tetragonal Ta₅P₄ (I4/m) by r²SCAN => net magnetic moment μ 0.00 μB/atom
trigonal K₂Hf₆P₃Te₆ (0001) surface (P3̄1m) by r²SCAN+rVV10 => surface energy 0.39 J m-2
rhombohedral Ca₃Sc₈Ga₃S₁₆ (R3̄m) by r²SCAN+rVV10 => volume per atom 21.3 Å^3/atom
TlNbO3 (Fd-3m) by r²SCAN => volume per atom 15.2 Å^3/atom